Formula  Functional  Remark  Result
rhombohedral Sb₂TeSe₂(0001)/hexagonal CdSe(101̄0)  r²SCAN+rVV10  -  interfacial work of separation 0.239 J/m^2; shortest distance across the interface 3.13 Å; interface dipole Δ -0.480 eV
Ir(001) coating on Ga₂O₃(010) (β-gallia structure)  r²SCAN+rVV10  this method failed a lab check: a work of adhesion's change between two substrates  interfacial work of separation 2.48 J/m^2; W_adh (upper limit 2 × metal surface energy) 2.48 J/m^2; Young–Dupré contact angle 108 °
tetragonal MgAs₄(100)/rhombohedral BaTiO₃(112̄0)  r²SCAN+rVV10  -  interfacial work of separation 0.715 J/m^2; shortest distance across the interface 2.07 Å; interface dipole Δ 0.585 eV
I4/m Hf5Te4(110) on P4/nmm CuMnAs(001)  r²SCAN+rVV10  -  interfacial work of separation 1.75 J/m^2; shortest distance across the interface 2.65 Å; contact potential difference Φ(Hf₅Te₄) − Φ(CuMnAs) -1.19 eV
bcc Cs(110)/hexagonal Mg(0001)  r²SCAN+rVV10  -  interfacial work of separation 0.523 J/m^2; shortest distance across the interface 3.68 Å; contact potential difference Φ(Cs) − Φ(Mg) -1.72 eV
rhombohedral Sb₂Te₃(0001)/trigonal ZrSe₂(0001)  r²SCAN+rVV10  -  interfacial work of separation 0.250 J/m^2; shortest distance across the interface 3.56 Å; interface dipole Δ -0.296 eV
tetragonal CuAl₂(211)/cubic YB₆(111), coincidence cell 2  r²SCAN+rVV10  -  interfacial work of separation 1.80 J/m^2; shortest distance across the interface 2.16 Å; contact potential difference Φ(CuAl₂) − Φ(YB₆) 0.0207 eV
orthorhombic PdGe(011)/hexagonal Mg(0001)  r²SCAN+rVV10  -  interfacial work of separation 1.73 J/m^2; shortest distance across the interface 2.54 Å; contact potential difference Φ(PdGe) − Φ(Mg) 0.827 eV
Mo(110) coating on Sc₂O₃(110) (bixbyite structure)  r²SCAN+rVV10  this method failed a lab check: a work of adhesion's change between two substrates  interfacial work of separation 1.64 J/m^2; W_adh (upper limit 2 × metal surface energy) 1.64 J/m^2; Young–Dupré contact angle 121 °
rhombohedral CaPtF₆(011̄2)/trigonal BaMg₂As₂(0001)  r²SCAN+rVV10  -  interfacial work of separation 2.08 J/m^2; shortest distance across the interface 1.87 Å; interface dipole Δ 1.48 eV
cubic LiZn(100)/α-MoGe₂(001)  r²SCAN+rVV10  -  interfacial work of separation 2.57 J/m^2; shortest distance across the interface 2.43 Å; contact potential difference Φ(LiZn) − Φ(MoGe₂) -0.921 eV
monoclinic InTaO₄(010)/orthorhombic KO(111)  r²SCAN+rVV10  -  interfacial work of separation 0.554 J/m^2; shortest distance across the interface 2.14 Å; interface dipole Δ 1.83 eV